Simulation summary

near-interface N_Si in the Si3N4/Si(001) system (2.1 Å from interface 1 on the Si side) was studied in DFT-r2SCAN (remark: one site in one model; includes a wider rearrangement of the stack; the same calculation in HSE06 missed its lab check), where its transition level above valence band of Si (+1/0) equals 0.29 eV and its transition level above valence band of Si (0/-1) equals 0.68 eV.

Al(CH3) adsorbed on Al-terminated γ-TiAl(110) precovered with 11.0 C per nm² (1.37 nm² cell) was studied in r2SCAN+rVV10//rev-vdW-DF2 (remark: the same calculation in rev-vdW-DF2 missed its lab check on clean surfaces; the surface itself rearranges; the layer rearranges into a lower form than its reference; may include a further rebuilding of the surface; the slab's lower magnetic state isn't used), where its formation energy (against Al(s), CH4(g) and H2(g)) equals -0.97 eV and its change in adsorption energy from the clean surface (positive if weaker) equals -0.64 eV.

S diffusion along the Σ9 (114)[1-10] STGB in fcc Cu was studied in DFT-PBEsol (remark: the same calculation in r2SCAN missed its lab check), where its activation energy including any defect formation (along [1-10]) equals 1.26 eV, its activation energy including any defect formation (along [22-1]) equals 1.48 eV, its activation energy in the easiest direction minus the bulk's equals -0.36 eV and its activation energy in the easiest direction minus the bulk's, plus the segregation energy equals -0.85 eV.

Within PBE0-D3(BJ)/SMD//B3LYP-D4 with 12 explicit outer waters, the aqueous equilibrium [Ca(C2H5O7P2)(H2O)6]⁻ ⇌ [Ca(C2H4O7P2)(H2O)5]²⁻ + H2O + H⁺ (ligand, in any protonation state: 1-hydroxyethane-1,1-diphosphonate) (remark: the same calculation in ωB97M-V/SMD missed its lab check; the method's mean absolute error on like measurements is 2.2 log units) is found to have a pKa at 25 °C of 8.2.

Within PBE0-D3(BJ)/SMD//B3LYP-D4, the aqueous oxidation of the Si-As bond of SiF3-AsH2 (a cluster model of arsenic-doped silicon) by peracetic acid (alternative path (not the lowest found) via multi-step oxidation, 3 extra explicit waters, 1 M etchant) (remark: this method missed its lab check; rough, as a constrained structure stands in for a saddle) is found to have a Gibbs energy barrier at 25 °C (largest rise from the reactants or any minimum reached first) of 66.9 kJ/mol.

A Hf atom (bonded to 4 N, and to N of the surface) of intact adsorbed Hf(NMe2)4 on AlN(10-10) surface with every topmost Al capped by one NH2 and every topmost N by one H (θ = 1.08 nm⁻²) was studied in PBEsol ΔSCF on r2SCAN+rVV10 geometries (remark: its lab check passed, but had no case like this; its calibration, in a metal, may not carry over; less sure for a transition metal in a compound), where its core-level Hf 4f7/2 binding energy (from the vacuum level of the adsorbate-free surface, calibrated to one measured line) equals 18.60 eV.

Si on C's site at the Si core of the Frank partial of vacancy type in SiC [P63mc] (polytype 4H, Burgers vector b = 1/4[0001], line sense ⟨11-20⟩, fault lying in (0001), best core structure located, defects 12.3 Å apart along the core) was studied in HSE06 on r2SCAN geometries (remark: the same calculation in r2SCAN missed its lab check in Si; the clean core has a lower form, which was corrected for; the core shifts or is rebuilt, so it depends on the defects' spacing), where its binding energy to the dislocation (positive if they attract, charge 0) equals 4.08 eV.

Within DD-r2SCAN, an O-site vacancy adjacent to a substitutional Sc impurity at the Hf site (VO–ScHf) in polar orthorhombic HfO2 [Pca21] (lowest-energy configuration for each charge state) (remark: not checked against measurements) is found to have a relaxation volume (charge 0) of -0.6 Å³.

Ta-site Nb in amorphous TaC (average over sites) was studied in PBEsol on r2SCAN geometries (remark: not checked against measurements; a learned potential made the glass; sites were chosen for an easy hop of the host's atom), where its binding energy to a neighbouring Ta vacancy (positive if they attract) equals -0.02 eV, its barrier to hop into a neighbouring Ta vacancy equals 1.39 eV and its activation energy of the vacancy hop relative to Ta's own (barrier difference less binding) equals -0.08 eV.

Within r2SCAN+rVV10, the etch step NF3(g) → 2 F (each on 1 W) + NF (on 1 W) (NF3 breaking its N-F bond) on bare tetragonal W2N(001), of the β-Mo2N type (1.46 nm² cell) (remark: not checked against measurements; no saddle was found; the surface is metastable, as it has a lower form) is found to have an activation barrier (from the start of the path) of 0.00 eV.

a 3-atom In cluster on bare rutile TiO2(110) (lowest flat-lying form) was studied in r2SCAN+rVV10 (remark: depends on the slab's thickness), where its shortest In-In distance within the cluster equals 3.89 Å, its shortest distance to a surface O atom equals 2.30 Å, its net Bader charge on the cluster equals 2.29 e, its net Hirshfeld spin moment on the cluster equals 0.0 μB and its adhesion energy against the free cluster frozen in this shape (positive if bound) equals 5.62 eV.

Within RPBE//rev-vdW-DF2, the reaction 4 Ti(CH3)Cl3(g) + NH3(g) → TiN(s) + 3 TiCl4(g) + CH3(g) + 3 CH4(g) (remark: this method missed its lab check, putting depositions too far uphill) is found to have an electronic reaction energy of -2.58 eV, a reaction free energy with each gas at 1 bar (200 °C) of -3.29 eV, a reaction free energy with each gas at 1 bar (300 °C) of -3.42 eV and a reaction free energy with each gas at 1 bar (400 °C) of -3.54 eV.